First-principles data

Compound, Symmetry, Method, Result
Pt4Au5, I4/mmm, r²SCAN, Pt 5d partial density of states at the Fermi level per eV per Pt atom 1.00; Au 5d partial density of states at the Fermi level per eV per Au atom 0.19
BiSc2RuO8, Cmmm, r²SCAN, electron band mass 4.90 m_0